Calculations on PdTiSi2(0 1 0) surface in Pmc21, No. 26 (9.5 Å slab) with PBEsol yield a density of states within about 0.2 eV of the Fermi energy of 0.551 states/eV per atom.
With MACE-MPA-0 (machine-learned potential), we obtain for gallium on the cobalt site in CoFe7 in Im-3m, No. 229 (substitution level 1/4) an energy of substitution of -0.4 eV.
Calculations on Cd3Te2Se in Cm, No. 8 with r²SCAN yield a formation enthalpy of -0.6 eV per atom.
Calculations on VHfO4(0 0 1) surface in P21, No. 4 (9.9 Å slab) with HSE06 yield a maximum atom-resolved spin moment of 0.844 μB.